Computed values

PBEsol ΔSCF on r²SCAN+rVV10 geometries run on amorphous InGaZnO4 with 6.9 OH per nm², surface Ga atom (bonded to 4 O, and to N of the adsorbate; 0.9 Å below the adsorbate-free surface's top heavy atom) beside intact adsorbed SiH(NMe2)3, coverage 0.86 per nm² (remark: its lab check passed, but had no case like this; one small patch, and a learned potential made the glass; the surface is metastable, as it has a lower form; at best metastable, as a reacted form is lower) finished: binding energy offset of the gallium 2p3/2 photoemission peak from the substrate's own peak = 0.20 eV